DFT results

Crystal	Space group	Method	Remark	E_form [eV per atom]
Y₂AuZn	Fm3̄m, #225	HSE06	doubtful: it includes the strain energy of another functional's geometry	-0.65
Sb2AsSe2	C2/m	r2SCAN	doubtful: it includes the strain energy of another functional's geometry	-0.19
Sr₂IrAuIn₄	Amm2, #38	LDA	doubtful: it includes the strain energy of another functional's geometry	-0.52
In₂Al₄P₅As	P3m1, #156	r2SCAN+rVV10	-	-0.56